Task: estimate the DFT (r2SCAN) result for defect complex of Si_Hf and H near the interface of amorphous HfO₂ on amorphous InGaZnO₄ (2.6 Å from interface 1 on the amorphous HfO₂ side) (remark: one site in one model; its depth differs with its charge; not checked against measurements).
Answer: energy released on binding a free H atom, with the defect in charge state +1 both before and after 5.08 eV and E_bind of H (isolated-atom reference, positive = stable against loss of the atom), EF at the amorphous InGaZnO₄ CBM 3.98 eV

Task: estimate the rev-vdW-DF2 result for the band of the O-H stretch of hydrogen-bonded OH bonded to two Al and Ru (the lower in wavenumber of 2 such; one mode per cell) at the reacting site after the step O-H* + RuCp2 → O-Ru(C5H5)* + CpH on hydroxylated α-Al₂O₃(0001) with a bridging OH density of 15.3 nm⁻² (simulation cell of 1.4 nm²) (remark: such values missed their lab check in r2SCAN+rVV10; the product may have lower forms).
Answer: harmonic vibrational frequency 3346 cm⁻¹